## chromium at the coincidence-lattice interface of iridium (111) with the oxygen-terminated (0001) face of α-quartz SiO2, areal solute density 1/0.83 nm⁻², commensurate 13:4 surface cells, θ = 13.9°, ε(SiO2) = -0.4%, -0.4%
DFT-r2SCAN results
remark: not checked against measurements; an idealized interface, with no sites tried inside the SiO2; the partner has distorted; the fracture surfaces are metastable; the bare oxygen-rich face may have a lower form
free-surface segregation energy from a substitutional site in bulk Ir (negative if bound) (solute on the Ir fracture surface): -0.39 eV

## Cu at the coincidence interface of Ir(111) with bcc Ta(110), area per solute 0.77 nm², surface cell ratio 6:5, relative rotation 19.5°, residual Ta strain 0.8% / -1.3%
DFT-r2SCAN results
remark: not checked against measurements; an idealized interface, with no sites tried inside the Ta; the conductor would break within itself first
free-surface segregation energy from a substitutional site in bulk Ir (negative if bound) (solute on the Ir fracture surface): -0.37 eV